We ran r²SCAN shifted to the HSE06 gap on Li3IrH4 (space group Cmcm) and found that its onset of direct absorption at 10 per μm is 0.77 eV and its efficiency of an ideal solar cell 0.5 μm thick by direct absorption is 20.7 %.
When La4Cu3In (space group Pmm2) is calculated with r2SCAN, the permittivity at 633 nm (ε1) is -7.2 and the permittivity at 633 nm (ε2) is 20.
We ran r2SCAN on Mn2As3 (space group R-3c) and found that its nearest neighbours (Mn–As) is 2.42 Å.
We ran HSE06 on C5H7N9 (space group Pc) and found that its theoretical band gap is 4.75 eV.
We ran r2SCAN on γ′-tetrairon nitride (space group Pm-3m) and found that its mean Bader charge (Fe) is 0.39 e and its mean Bader charge (N) is -1.55 e.
When MgHg(SeO4)2 (space group C2/m) is calculated with HSE06, the theoretical band gap is 3.76 eV.
We ran r²SCAN with spin–orbit coupling on Ca4TiSn3Si4O20 (space group P-1) and found that its r2SCAN gap with the coupling is 3.77 eV.
When CuAs2Cl (space group R3m) is calculated with r²SCAN+rVV10, the electron density of states mass is 2.0 m_e, the effective density of conduction states at 300 K is 6.9e+19 per cm³, the distance to the next conduction band is 3.02 eV, the hole mass is 1.1 m_e, the hole density of states mass is 4.6 m_e and the effective density of valence states at 300 K is 2.5e+20 per cm³.